| crystal | space group | method | volume [A^3/atom] |
|---|---|---|---|
| MgPb$_{4}$S$_{4}$Se | Imm2, #44 | r²SCAN | 25.6 |